First-principles data

r²SCAN predicts that M'-yttrium orthotantalate (P2/c) (shear strain of +3% between the [010] and [100] directions) has a strain-induced change in total energy of 2.557 meV per atom and a shear stress of 2.221 GPa.
HSE06 predicts that Hg2STe (P-4m2) (+3% biaxial strain in the (001) plane) has a strain-induced change in total energy of 7.321 meV per atom and an average in-plane stress (σxx + σyy)/2 (tensile > 0) of 1.247 GPa.
r²SCAN predicts that Zn3TeS2 (I212121) (+3% biaxial strain in the (001) plane) has a strain-induced change in total energy of 12.88 meV per atom and an average in-plane stress (σxx + σyy)/2 (tensile > 0) of 3.268 GPa.
AM05 gives NiAs-type magnesium telluride (P6_3/mmc) (biaxial ε∥ = +3%, (11-20) plane) a strain-induced change in total energy of 12.42 meV per atom and an average in-plane stress (σxx + σyy)/2 (tensile > 0) of 2.498 GPa.